1. amorphous In-Ga-Zn oxide (In:Ga:Zn = 5:1:3), O atom (bonded to 1 Ga and 3 Zn; 2.62 Å from the defect) at interstitial H (charge +1; as a hydroxyl; nearest metals Zn at 2.4 Å, Ga at 2.4 Å, In at 2.4 Å, In at 2.5 Å and Zn at 2.6 Å): r2SCAN meta-GGA (remark: such values missed their lab check; a learned potential made the glass; the sign means little, as η is near 1) C_Q(¹⁷O) 2.80 MHz, EFG asymmetry parameter η 0.90
2. amorphous In-Ga-Zn oxide (In:Ga:Zn = 2:3:1), O atom (bonded to 3 Ga at 1.85 to 2.00 Å), defect-free, quenched sample 4: LAK on r2SCAN geometries (remark: such values missed their lab check; a learned potential made the glass) C_Q(¹⁷O) 5.53 MHz
3. amorphous 1:3:2 indium-gallium-zinc oxide, O atom (bonded to 1 In, 2 Ga and 1 Zn; 2.93 Å from the defect) at an O vacancy with one H 3.6 Å away (charge -1; as H on metal; the missing O was bonded to 1 Ga and 3 Zn; the metals nearest to the vacant site are Zn at 1.2 Å, Ga at 1.6 Å, Zn at 2.4 Å, Ga at 3.0 Å and Ga at 3.5 Å): r2SCAN meta-GGA (remark: such values missed their lab check; a learned potential made the glass; metals trap two of the electrons, and in HSE06 such forms are almost never as stable as charge +1) C_Q(¹⁷O) -2.45 MHz, EFG asymmetry parameter η 0.74
4. amorphous oxide of In and Ga in the atomic ratio 2:1, O atom (bonded to 4 In; 3.81 Å from the defect) at an O vacancy (charge +2; the missing O was bonded to 2 In and 1 Ga; nearest metals Ga at 2.6 Å, In at 2.6 Å, In at 2.8 Å, In at 3.2 Å and In at 3.4 Å): LAK on r2SCAN geometries (remark: such values missed their lab check; a learned potential made the glass; includes a lasting rearrangement of the glass) C_Q(¹⁷O) -2.81 MHz
5. amorphous oxide of In and Ga in the atomic ratio 1:1, O atom (bonded to 3 In and 1 Ga; 2.80 Å from the defect) at an O vacancy holding one H (charge -1; as H on metal; the missing O was bonded to 3 In and 1 Ga; nearest metals Ga at 1.5 Å, In at 2.4 Å, In at 2.4 Å, In at 2.5 Å and Ga at 3.6 Å): HSE06 on r2SCAN geometries (remark: such values missed their lab check; a learned potential made the glass; it may ionize in a larger cell; metals trap two of the electrons, and in HSE06 such forms are almost never as stable as charge +1) C_Q(¹⁷O) -2.08 MHz
6. amorphous oxide of Ga and Zn in the atomic ratio 1:1, O atom (bonded to 3 Ga; 3.46 Å from the defect) at an O vacancy holding two H (charge +2; as one H on metal and a hydroxyl; the missing O was bonded to 2 Ga and 1 Zn; nearest metals Ga at 1.5 Å, Zn at 2.4 Å, Ga at 2.5 Å, Zn at 3.1 Å and Zn at 3.3 Å): r2SCAN meta-GGA (remark: such values missed their lab check; a learned potential made the glass) C_Q(¹⁷O) 6.06 MHz, EFG asymmetry parameter η 0.66
7. amorphous 3:2:1 indium-gallium-zinc oxide, O atom (bonded to 1 In, 1 Ga and 1 Zn; 3.82 Å from the defect) at interstitial H (charge +1; as a hydroxyl; nearest metals In at 2.4 Å, In at 2.6 Å, Ga at 3.0 Å, In at 3.1 Å and In at 3.3 Å): HSE06 on r2SCAN geometries (remark: such values missed their lab check; a learned potential made the glass) C_Q(¹⁷O) 3.88 MHz
8. amorphous 1:3:6 indium-gallium-zinc oxide, O atom (bonded to 2 In and 2 Zn; 3.79 Å from the defect) at an O vacancy (charge +2; the missing O was bonded to 2 Ga and 1 Zn; nearest metals Ga at 1.8 Å, Zn at 1.9 Å, Ga at 2.7 Å, In at 3.1 Å and Zn at 3.1 Å): LAK on r2SCAN geometries (remark: such values missed their lab check; a learned potential made the glass) C_Q(¹⁷O) 3.06 MHz
9. amorphous 3:1:2 indium-gallium-zinc oxide, O atom (bonded to 2 In and 1 Ga; 2.38 Å from the defect) at interstitial H (charge -1; as H on metal; nearest metals Zn at 1.7 Å, In at 1.8 Å, In at 2.8 Å, In at 2.8 Å and Ga at 3.4 Å): r2SCAN meta-GGA (remark: such values missed their lab check; a learned potential made the glass; usually not the lowest form at this charge) C_Q(¹⁷O) 5.38 MHz, EFG asymmetry parameter η 0.55
10. amorphous 4:2:3 indium-gallium-zinc oxide, O atom (bonded to 3 In and 1 Ga; 3.38 Å from the defect) at an O vacancy holding one H (charge -1; as H on metal; the missing O was bonded to 1 In, 1 Ga and 2 Zn; nearest metals Zn at 1.6 Å, Ga at 1.7 Å, Zn at 2.0 Å, In at 2.6 Å and Zn at 3.2 Å): HSE06 on r2SCAN geometries (remark: such values missed their lab check; a learned potential made the glass; it may ionize in a larger cell; metals trap two of the electrons, and in HSE06 such forms are almost never as stable as charge +1) C_Q(¹⁷O) 1.93 MHz
11. amorphous In-Ga-Zn oxide (In:Ga:Zn = 2:1:2), O atom (bonded to 3 In and 1 Zn at 2.02 to 2.24 Å), defect-free, quenched sample 6: LAK on r2SCAN geometries (remark: such values missed their lab check; a learned potential made the glass) C_Q(¹⁷O) 2.31 MHz
12. amorphous In2O3, O atom (bonded to 4 In at 2.10 to 2.41 Å), defect-free, quenched sample 6: r2SCAN with semicore states (remark: such values missed their lab check; a learned potential made the glass) C_Q(¹⁷O) 2.38 MHz
13. amorphous Ga-Zn oxide (Ga:Zn = 2:1), O atom (bonded to 2 Ga and 1 Zn; 3.36 Å from the defect) (the lower in coupling of 2 such) at an O vacancy with two H 3.4 and 5.8 Å away (charge +2; as one H on metal and a hydroxyl; the missing O was bonded to 2 Ga and 1 Zn; the metals nearest to the vacant site are Ga at 1.7 Å, Ga at 2.0 Å, Zn at 2.2 Å, Ga at 3.3 Å and Zn at 3.4 Å): LAK on r2SCAN geometries (remark: such values missed their lab check; a learned potential made the glass; includes a lasting rearrangement of the glass) C_Q(¹⁷O) 4.10 MHz
14. amorphous oxide of Ga and Zn in the atomic ratio 5:1, O atom (bonded to 2 Ga and 1 Zn; 3.29 Å from the defect) at interstitial H (charge -1; as a hydroxyl; nearest metals Ga at 2.5 Å, Ga at 2.8 Å, Ga at 2.8 Å, Ga at 2.8 Å and Zn at 3.2 Å): HSE06 on r2SCAN geometries (remark: such values missed their lab check; a learned potential made the glass; metals trap two of the electrons) C_Q(¹⁷O) 5.99 MHz
15. amorphous InGaZnO4 of low density (5.24 g/cm³), O atom (bonded to 2 In and 2 Zn; 3.36 Å from the defect) at an O vacancy with one H 3.7 Å away (charge -1; as H on metal; the missing O was bonded to 1 In and 2 Zn; the metals nearest to the vacant site are In at 1.7 Å, Zn at 1.8 Å, Zn at 1.9 Å, Zn at 2.5 Å and Zn at 3.2 Å): HSE06 on r2SCAN geometries (remark: such values missed their lab check; a learned potential made the glass; metals trap two of the electrons, and in HSE06 such forms are almost never as stable as charge +1) C_Q(¹⁷O) 1.98 MHz
16. amorphous oxide of In and Ga in the atomic ratio 1:5, O atom (bonded to 2 In and 1 Ga; 2.67 Å from the defect) at an O vacancy holding two H (charge 0; as two H on metals; the missing O was bonded to 1 In and 2 Ga; nearest metals Ga at 1.6 Å, Ga at 2.1 Å, In at 2.4 Å, Ga at 3.2 Å and Ga at 3.6 Å): r2SCAN meta-GGA (remark: such values missed their lab check; a learned potential made the glass) C_Q(¹⁷O) 5.85 MHz, EFG asymmetry parameter η 0.45
17. amorphous oxide of In and Zn in the atomic ratio 2:1, O atom (bonded to 3 In and 1 Zn; 3.60 Å from the defect) at interstitial H (charge -1; as a hydroxyl; nearest metals Zn at 2.4 Å, Zn at 2.7 Å, Zn at 2.7 Å, In at 2.8 Å and In at 2.9 Å): HSE06 on r2SCAN geometries (remark: such values missed their lab check; a learned potential made the glass; it may ionize in a larger cell; metals trap two of the electrons, and in HSE06 such forms are almost never as stable as charge +1; includes a lasting rearrangement of the glass; the sign means little, as η is near 1) C_Q(¹⁷O) 2.21 MHz
18. amorphous In-Zn oxide (In:Zn = 1:2), O atom (bonded to 4 Zn; to 5 Zn without the defect; 2.51 Å from the defect) at an O vacancy with one H 2.9 Å away (charge -1; as H on metal; the missing O was bonded to 4 Zn; the metals nearest to the vacant site are Zn at 1.5 Å, Zn at 1.6 Å, Zn at 1.8 Å, Zn at 2.3 Å and Zn at 3.2 Å): r2SCAN meta-GGA (remark: such values missed their lab check; a learned potential made the glass; it may ionize in a larger cell; metals trap two of the electrons, and in HSE06 such forms are almost never as stable as charge +1; the sign means little, as η is near 1) C_Q(¹⁷O) 2.64 MHz, EFG asymmetry parameter η 0.92
19. amorphous oxide of In and Ga in the atomic ratio 3:1, O atom (bonded to 2 In and 2 Ga; to 1 In and 2 Ga without the defect; 3.97 Å from the defect) at an O vacancy with one H 3.7 Å away (charge -1; as H on metal; the missing O was bonded to 2 In and 1 Ga; the metals nearest to the vacant site are In at 2.0 Å, In at 2.0 Å, In at 3.4 Å, In at 3.4 Å and In at 3.5 Å): LAK on r2SCAN geometries (remark: such values missed their lab check; a learned potential made the glass; metals trap two of the electrons, and in HSE06 such forms are almost never as stable as charge +1) C_Q(¹⁷O) 2.28 MHz
20. amorphous Ga-Zn oxide (Ga:Zn = 1:2), O atom (bonded to 4 Zn; 3.63 Å from the defect) at interstitial H (charge -1; as a hydroxyl; nearest metals Ga at 2.4 Å, Ga at 2.6 Å, Zn at 2.6 Å, Zn at 2.8 Å and Zn at 3.0 Å): HSE06 on r2SCAN geometries (remark: such values missed their lab check; a learned potential made the glass; metals trap two of the electrons, and in HSE06 such forms are almost never as stable as charge +1) C_Q(¹⁷O) -1.49 MHz
21. amorphous 1:2:1 indium-gallium-zinc oxide, O atom (bonded to 3 Ga; 3.70 Å from the defect) at an O vacancy (charge 0; the missing O was bonded to 1 In, 1 Ga and 1 Zn; nearest metals Ga at 1.6 Å, Zn at 1.8 Å, In at 2.5 Å, Zn at 3.2 Å and Ga at 3.3 Å): LAK on r2SCAN geometries (remark: such values missed their lab check; a learned potential made the glass) C_Q(¹⁷O) 4.90 MHz
22. amorphous 1:1:2 indium-gallium-zinc oxide, O atom (bonded to 1 In, 1 Ga and 2 Zn; to 1 In and 3 Zn without the defect; 2.39 Å from the defect) at an O vacancy (charge 0; the missing O was bonded to 2 In and 1 Ga; nearest metals Ga at 1.5 Å, In at 1.7 Å, In at 2.2 Å, Ga at 3.3 Å and Ga at 3.5 Å): HSE06 on r2SCAN geometries (remark: such values missed their lab check; a learned potential made the glass) C_Q(¹⁷O) -4.03 MHz
23. amorphous oxide of In and Zn in the atomic ratio 5:1, O atom (bonded to 3 In and 1 Zn; 3.98 Å from the defect) (the lower in coupling of 2 such) at interstitial H (charge +1; as a hydroxyl; nearest metals In at 2.6 Å, In at 2.7 Å, In at 2.7 Å, In at 2.8 Å and In at 2.8 Å): r2SCAN meta-GGA (remark: such values missed their lab check; a learned potential made the glass) C_Q(¹⁷O) 2.35 MHz, EFG asymmetry parameter η 0.30
24. amorphous In-Ga-Zn oxide (In:Ga:Zn = 2:1:3), O atom (neighbours Ga at 1.93 Å (which has 4 O), In at 2.08 Å (5 O), In at 2.23 Å (6 O); 1.95 Å from the defect) at an O vacancy (charge +2; the missing O was bonded to 3 In and 1 Zn; nearest metals In at 2.1 Å, In at 2.4 Å, In at 2.7 Å, Zn at 2.8 Å and Zn at 3.4 Å): r2SCAN meta-GGA (remark: such values missed their lab check; a learned potential made the glass; includes a lasting rearrangement of the glass) C_Q(¹⁷O) 5.14 MHz, EFG asymmetry parameter η 0.82